First-principles data

cubic Cu₇Sn [#225] by GFN1-xTB (tight binding) → GH 31.08 GPa, isotropic Young's modulus in the Voigt–Reuss–Hill (VRH) scheme 84.48 GPa, second-order elastic constant C11 122.5 GPa, second-order elastic constant C12 88.47 GPa, second-order elastic constant C44 46.50 GPa, Poisson's ratio from the Hill-averaged bulk and shear moduli 0.359
SrCaSn4 [P2/m] by MACE-MPA-0 (machine-learned potential) → E_f -0.47 eV per atom
orthorhombic carbon disulphide [#64], at 1.5 GPa by DFT (LDA) → theoretical band-gap energy 1.95 eV
orthorhombic Ga₄Al₄P₅As₃ [#25], at 8 GPa by DFT-r2SCAN → theoretical band-gap energy 1.58 eV